Computed values

HfCoNiSi2 (I-4m2) by SevenNet-l3i5 (machine-learned potential) => bulk modulus 200 GPa
L10 CoPt(1 1 0) slab (P4/mmm), 7.6 Å film by rVV10 => magnetic moment 1.16 μB per atom